1. NaBa7Sr8(O2)16 (P1): r2SCAN0 (remark: the magnetic order is undecided) maximum local moment m$_{max}$ 0.32 Bohr magnetons, μ_0M_s 0.02 T
2. rhombohedral PdTl$_2$As(0001) surface (R3m, No. 160): r2SCAN+rVV10 CO adsorption energy with the functional used in this calculation -0.12 eV